First-principles data

## MgCdZn$_{4}$Se$_{2}$Te$_{4}$ [#21]
DFT (r2SCAN) results
electron effective mass: 0.13 m0

## Mg$_{2}$HfZrN$_{4}$ [#10], +1.2% biaxial strain in the (010) plane
hybrid DFT (HSE06) results
computed energy gap: 2.08 eV

## IrCuZnGa [#119]
hybrid DFT (HSE06) results
lowest optical phonon frequency at Γ (imaginary shown as negative): 86.77 cm-1

## GeSi$_{8}$C [#160]
DFT (LDA) results
mean atomic volume: 17.8 Å^3/atom

## InGa$_{2}$AlAs$_{4}$ [#38], -3% uniaxial strain along [100], other dimensions held
PET-OMat-S (machine-learned potential) results
total energy per atom referenced to zero strain: 8.008 meV per atom
uniaxial stress σ (positive in tension): -3.475 GPa

## Ac$_{4}$SeS$_{3}$Cl$_{4}$ [#215]
DFT (r2SCAN) results
ΔH$_{f}$: -2.66 eV atom⁻¹

## Ta$_{2}$NbMoC$_{3}$ [#160]
hybrid DFT (HSE06) results
mean atomic volume: 11.9 Å^3/atom

## BaSr$_{3}$S$_{4}$ [#123], at 2 GPa
r2SCAN0 results
computed energy gap: 4.14 eV

## Na$_{2}$InGaTe$_{4}$ [#82], at 8 GPa
MS0 results
mean atomic volume: 27.1 Å^3/atom

## ScAg$_{2}$Zn$_{3}$ [#191]
DFT (r2SCAN) results
c-axis resistivity scaling figure of merit (ρ$_{0λ}$): 10.31 10⁻¹⁶ Ω m²

## Rh4Ni [I4/m], at 10 GPa
MACE-MPA-0 (machine-learned potential) results
mean atomic volume: 13.2 Å^3/atom

## Ca$_{3}$La$_{4}$O$_{9}$ [#155]
DFT (r2SCAN) results
mean atomic volume: 17.5 Å^3/atom

## InAl3P4 [P-43m]
r2SCAN+D3(BJ) results
mean atomic volume: 21.4 Å^3/atom

## Sr2PdCuN [P4/mmm]
hybrid DFT (HSE06) results
mean atomic volume: 21.0 Å^3/atom

## Ti$_{6}$Nb$_{2}$VZn$_{3}$ [#65], +2.4% biaxial strain in the (001) plane
HISS results
mean atomic volume: 16.5 Å^3/atom

## LiZnSbO$_{4}$ [#82]
DFT (r2SCAN) results
lowest optical phonon frequency at Γ (imaginary shown as negative): 144.2 cm-1

## MoFe$_{2}$GaN [#123]
DFT (LDA) results
density of electronic states g(E) within roughly 0.2 eV on either side of the Fermi level: 0.730 states/eV per atom
electron spin polarization in an energy window around E$_{F}$: -22.72 %
largest single-site spin moment (m$_{max}$): 1.672 Bohr magnetons

## Cu3Au-type Pt$_{3}$In, +3.6% uniaxial strain along [001]
vdW-DF3-opt1 results
remark: doubtful
total energy per atom referenced to zero strain: 9.975 meV per atom

## K$_{2}$GaYO$_{4}$ [#10], on the lattice of K2GaInO4
hybrid DFT (HSE06) results
computed energy gap: 4.60 eV

## Hf$_{3}$S$_{2}$Se$_{2}$Te$_{2}$ [#156], -0.75% biaxial strain in the (0001) plane
r2SCAN+D3(BJ) results
lowest optical phonon frequency at Γ (imaginary shown as negative): 16.56 cm-1

## zinc blende SiGe [#216], +0.75% uniaxial strain along [110]
DFT (r2SCAN) results
mean atomic volume: 21.4 Å^3/atom

## GeSi$_{4}$C$_{5}$ [#44], on the lattice of SnSi4C5
DFT (PBEsol) results
computed E$_{g}$ (direct): 1.304 eV

## HfZr3Au4Al4 [Imm2]
DFT (PBEsol) results
remark: doubtful: it relaxed to a cell whose proportions differ from the given one's by over 8%
B$_{0}$: 114 GPa

## InCrO2 [R-3m]
hybrid DFT (HSE06) results
mean atomic volume: 12.6 Å^3/atom